Nb$_4$Si$_3$GeSe$_4$ [I-42m]; rVV10; bulk modulus 62 GPa
Rb$_2$VF$_4$ [I4/mmm]; LC-ωPBE; bulk modulus 42 GPa
Mg$_2$WO$_5$ [Cmcm]; PBEsol; bulk modulus 127 GPa
LaZnPN [R3m]; PBEsol; bulk modulus 85 GPa
ScNbFe$_4$ [F-43m]; PBEsol; bulk modulus 182 GPa
PtAu2Al [I-4m2]; EAM (force field) (remark: doubtful: the cell is unstable against strain in DFT); bulk modulus 169 GPa
Hf$_3$VN$_4$ [P-6m2]; PBEsol; bulk modulus 282 GPa
Ca$_3$BeN$_2$O [P4/mmm]; PET-OMAD-S (machine-learned potential); bulk modulus 95 GPa
ScBiSe$_3$ [P2$_1$/m]; r2SCAN; bulk modulus 30 GPa
Hf$_6$SeS$_5$ [P-62m]; PET-MAD-S 1.6 (machine-learned potential); bulk modulus 156 GPa
Mg$_3$ZnSTe$_3$ [R3m]; PBEsol; bulk modulus 43 GPa
Ta$_4$Pd [I4/mmm]; EAM (force field); bulk modulus 188 GPa
CaPdGa$_2$Ge [I4mm]; HSE06; bulk modulus 81 GPa
Ba$_2$Sn$_3$O$_8$ [C2/m]; rigid-ion Morse (force field); bulk modulus 89 GPa
LaInAl [P63/mmc]; optPBE-vdW; bulk modulus 57 GPa
ZrTi$_2$Mo [P4/mmm]; PET-OMat-S (machine-learned potential) (remark: doubtful: the cell is unstable against strain in DFT); bulk modulus 104 GPa
Pb4Se2STe [Cm]; LDA; bulk modulus 57 GPa
ZnInAlSeTe$_3$ [P1]; SevenNet-l3i5 (machine-learned potential); bulk modulus 29 GPa
AgYGaSn [Pmmm]; MACE-MPA-0 (machine-learned potential); bulk modulus 65 GPa
BeCd$_3$ZnTe$_5$ [R3m]; PET-OMat-S (machine-learned potential); bulk modulus 38 GPa
MgHfSb [P4/nmm]; PET-OMAD-S (machine-learned potential); bulk modulus 71 GPa
Cu$_2$HgPbSSe$_3$ [Cm]; PET-MAD-S 1.6 (machine-learned potential); bulk modulus 57 GPa
ordered Ba$_{0.2}$Sr$_{0.8}$Te [C2/m]; r2SCAN; bulk modulus 34 GPa
Cu6AuAl [P-6m2]; PET-OMAD-S (machine-learned potential); bulk modulus 147 GPa